Task: estimate the r2SCAN on HSE06 geometries result for a Ti–Si defect pair (Ti_Hf–Si_Hf) in hafnon (HfSiO4) (charge -1, spin 1/2, about Cs symmetry, nucleus: Si with 4 O at 1.62 to 1.63 Å, 3.41 Å from the atom with the most spin).
Answer: atomic spin population (Voronoi partitioning) 0.002 electrons

Task: estimate the DD-PBE0 on HSE06 geometries result for Al on Si's site next to Al on Si's site in 3C-SiC in F-43m (3C polytype, charge -1, spin 1/2, about C2v symmetry, nucleus: Si with 4 C at 1.83 to 1.89 Å, 1.83 Å from the atom with the most spin, mean of 2 alike).
Answer: atomic spin population (Voronoi partitioning) 0.002 electrons

Q: What does r2SCAN on HSE06 geometries give for a H–La defect pair (H_i–La_Hf) in ferroelectric orthorhombic HfO2 (charge -1, spin 1/2, about C1 symmetry, nucleus: Hf with 7 O at 2.02 to 2.26 Å, 4.28 Å from the atom with the most spin) (remark: this charge is never the stable one; the electron may be partly the host's own)?
A: The atomic spin population (Voronoi partitioning) is 0.007 electrons.

Task: estimate the DD-PBE0 on HSE06 geometries result for In at the Sn position (In_Sn) in cassiterite (SnO2) (charge +1, spin 1, about C2v symmetry, nucleus: Sn with 6 O at 2.05 to 2.08 Å, 4.79 Å from the atom with the most spin, mean of 4 alike).
Answer: atomic spin population (Voronoi partitioning) 0.000 electrons

Task: estimate the HSE06 hybrid DFT result for a Hf–Ge defect pair (Hf_Y–Ge_Y) in bixbyite Y2O3 (charge -1, spin 1/2, on the Y site with 6 O at a mean 2.28 Å and the Y site with 6 O at a mean 2.28 Å, about C1 symmetry, nucleus: Y with 6 O at 2.27 to 2.33 Å, 3.3 Å from the atom with the most spin).
Answer: atomic spin population (Voronoi partitioning) 0.055 electrons, atomic s spin population ρ_s (PAW sphere) 0.001 electrons, integrated p spin density inside the atomic PAW sphere 0.005 electrons, d-projected spin magnetization within the atom's PAW sphere 0.037 electrons and N_f↑ − N_f↓ in the atom's PAW sphere 0.003 electrons

Task: estimate the PBEsol on HSE06 geometries result for a F–Cl defect pair (F_O–Cl_O) in corundum (Al2O3) (charge +1, spin 1/2, about C1 symmetry, nucleus: F with 2 Al at 1.77 to 1.81 Å, part of the defect, 2.51 Å from the atom with the most spin) (remark: this charge is never the stable one).
Answer: atomic spin population (Voronoi partitioning) 0.140 electrons

Q: What does HSE06 hybrid DFT give for W at an interstitial site (W_i) in gallium arsenide (GaAs) (charge +1, spin 1/2, about C3v symmetry, nucleus: Ga with 4 As at 2.37 to 2.48 Å and 1 W at 2.74 Å, 2.74 Å from the atom with the most spin)?
A: The atomic spin population (Voronoi partitioning) is 0.018 electrons, the atomic s spin population ρ_s (PAW sphere) is -0.008 electrons, the integrated p spin density inside the atomic PAW sphere is -0.015 electrons and the d-projected spin magnetization within the atom's PAW sphere is 0.032 electrons.

Task: estimate the DD-PBE0 on HSE06 geometries result for Pd at the Si position (Pd_Si) in beta-Si3N4 (charge -3, spin 1/2, about C1 symmetry, nucleus: Pd with 4 N at 2.01 to 2.26 Å and 1 Si at 2.41 Å, part of the defect and with the most spin).
Answer: atomic spin population (Voronoi partitioning) 0.663 electrons

Task: estimate the r2SCAN on HSE06 geometries result for S on Ge's site next to Si on Ge's site in diamond-cubic Ge in Fd-3m (at the measured lattice, charge +1, spin 1/2, about Cs symmetry, nucleus: Ge with 4 Ge at 2.44 to 2.45 Å, 3.92 Å from the atom with the most spin, mean of 2 alike).
Answer: atomic spin population (Voronoi partitioning) 0.029 electrons

Task: estimate the PBEsol on HSE06 geometries result for an Y–Al defect pair (Y_Zr–Al_Hf) in ordered Hf0.5Zr0.5O2 in Pc (polar orthorhombic phase, Hf and Zr in alternate (001) planes, charge -1, spin 1/2, about C1 symmetry, nucleus: Y with 7 O at 2.13 to 2.45 Å, part of the defect, 2.45 Å from the atom with the most spin) (remark: this charge is never the stable one).
Answer: atomic spin population (Voronoi partitioning) -0.003 electrons

Task: estimate the r2SCAN on HSE06 geometries result for a Ni–S defect pair (Ni_i–S_Si) in Si (charge +1, spin 1/2, about C1 symmetry, nucleus: Si with 4 Si at 2.35 to 2.37 Å, 4.79 Å from the atom with the most spin).
Answer: atomic spin population (Voronoi partitioning) 0.024 electrons

Q: What does PBEsol on HSE06 geometries give for a H–Si defect pair (H_i–Si_La) in A-La2O3 (charge +1, spin 1/2, about C1 symmetry, nucleus: La with 7 O at 2.40 to 2.85 Å, 3.84 Å from the atom with the most spin) (remark: this charge is never the stable one; probably depends on the cell's size)?
A: The atomic spin population (Voronoi partitioning) is 0.122 electrons.

Task: estimate the PBEsol on HSE06 geometries result for a Fe–Ca defect pair (Fe_Ga–Ca_Ga) in gallium nitride (GaN) (charge 0, spin 2, about Cs symmetry, nucleus: Ga with 4 N at 1.92 to 1.96 Å, 3.25 Å from the atom with the most spin, mean of 2 alike).
Answer: atomic spin population (Voronoi partitioning) 0.022 electrons

Task: estimate the r2SCAN on HSE06 geometries result for S on Si's site in zinc-blende SiGe in F-43m (an ordered alloy, charge +1, spin 1/2, about Td symmetry, nucleus: Ge with 4 Si at 2.40 Å, 6.69 Å from the atom with the most spin, mean of 12 alike).
Answer: atomic spin population (Voronoi partitioning) 0.001 electrons